First-principles data

formula & space group & system & method & remark & result \\
\hline
iron telluride (FeTe) & Cmme & gallium dopant on an iron site (GaFe), biaxial ε∥ = -2.4% on (001), doping level 1/16 & r2SCAN & doubtful: it includes the strain energy of another functional's geometry & ΔE_sub 0.24 eV \\
InGaSSe & P63mc & atomically thin sheet, 2 ML & r2SCAN & doubtful & ionization energy 5.50 eV \\